Task: estimate the r²SCAN+rVV10 result for C36H24N6O8S4Zn2 (P-1).
Answer: volume 11 Å³ per atom

Q: What does r²SCAN+U+rVV10 give for CsLiMnI4 (cesium lithium manganese iodide) (P21/m)?
A: The volume is 40 Å³ per atom.